Calculated properties

compound & space group & case & theory & result \\
\hline
O2 Pb1 Se1 Zr1 & P4/mmm & - & MACE-MPA-0 (machine-learned potential) & shear modulus (Hill average) 45.28 GPa; Young's modulus (Hill average) 118.2 GPa; elastic constant C11 244.1 GPa; elastic constant C12 93.84 GPa; elastic constant C13 35.19 GPa; elastic constant C33 143.8 GPa \\
Co1 Ni1 Si4 & P4/mmm & - & DFT (LDA) & volume 12 Å³/atom \\
Al6 N5 P1 & Cm & - & DFT-PBE & density 3.029 g/cm³; mean distance to the nearest neighbour 1.943 Å; lattice constant a 11.91 Å; lattice constant b 3.252 Å; lattice constant c 7.718 Å; β of the conventional cell 105.4 ° \\
Hf3 O8 Sn1 & P-4m2 & under 12 GPa pressure & HSE06@PBE & theoretical smallest direct gap 4.399 eV \\
B6 Mo5 & Cmmm & (001)-plane biaxial strain: +1.5% & DFT-PBEsol & density of states within about 0.4 eV of the Fermi level 0.402 states/eV per atom; energy relative to the unstrained cell 8.360 meV/atom; mean in-plane stress, positive in tension 8.985 GPa \\
hcp Fe & - & - & DFT-PBEsol & density of states within about 0.2 eV of the Fermi level 1.203 states/eV per atom; mean Fermi velocity 3.755 10⁵ m/s \\
Al1 In1 Sb2 & F-43m & - & PBE0 & theoretical smallest direct gap 1.981 eV \\
Ba2 Ga1 O6 V1 & Fm-3m & - & DFT-r2SCAN & theoretical gap between filled and empty bands at the mesh's k-points, which can be wider than the band gap (0 if under 0.1 eV) 1.68 eV \\
Ga3Al2P5 & R3m & - & DFT-PBE & theoretical smallest direct gap 1.734 eV \\
Cl6 K2 Rb1 Sb1 & Fm-3m & - & LAK & theoretical band gap 3.6 eV \\
Al1 B1 K2 O6 Zr1 & R3m & - & SCAN & formation energy -2.9 eV/atom \\
Ba2TiSnO6 & Pmm2 & - & DFT-HSE06 & theoretical band gap 3.7 eV \\